When Au2Ga2Se3S (Cm, No. 8) is calculated with r²SCAN+D3(BJ), the E_form is -0.4 eV/atom.

We ran RPA@PBEsol on VCo2 (Immm, No. 71) (remark: doubtful: it includes the strain energy of another functional's geometry) and found that its E_form is 0.0 eV/atom.

When Hg7S3SeTe3 (R3m, No. 160) is calculated with r²SCAN+D4 (remark: doubtful: it includes the strain energy of another functional's geometry), the E_form is -0.2 eV/atom.

We ran DFT (PBEsol) on Sc2InGa3N6 (P-3m1) and found that its E_form is -0.7 eV/atom.